DD-PBE0 on HSE06 geometries predicts that B on the Si site neighboring Mg on the Si site in beta-Si3N4 (P63/m, no. 176) (charge 0, spin 1/2, about C1 symmetry, nucleus: B with 3 N at 1.48 to 1.50 Å, part of the defect, 2.75 Å from the atom with the most spin) has an isotropic ¹¹B hyperfine coupling constant of 0.05 MHz, an axial part b of the boron-11 hyperfine tensor (where A∥ = a + 2b) of 0.82 MHz, a boron-11 quadrupole coupling constant (QCC) of 3.41 MHz and an integrated spin magnetization in the atom's Voronoi volume of -0.001 electrons.
HSE06 on r2SCAN geometries gives a Ga atom (neighbours O at 1.85, 1.87 and 1.90 Å; nearest metal Ga at 3.23 Å; 2.91 Å from the defect) with the most spin in its sphere at an O vacancy holding one H (charge 0; as H on metal; the missing O was bonded to 2 In, 1 Ga and 1 Zn; nearest metals In at 1.9 Å, In at 2.5 Å, Zn at 2.6 Å, Ga at 2.9 Å and Zn at 3.4 Å) in amorphous InGaZnO4 with a low mass density of 4.75 g cm⁻³ (remark: not checked against measurements; a learned potential made the glass; it may ionize in a larger cell; this method's Ga and In couplings were 30 to 70% too small in two measured radicals; the isotropic part lacks core polarization; this form is never the stable one in HSE06) a ⁶⁹Ga isotropic hyperfine coupling constant of 2742 MHz, a smallest-magnitude ⁶⁹Ga A-tensor principal value of 2685 MHz, an intermediate-magnitude ⁶⁹Ga A-tensor principal component of 2686 MHz and a ⁶⁹Ga hyperfine principal value (largest in magnitude) of 2854 MHz.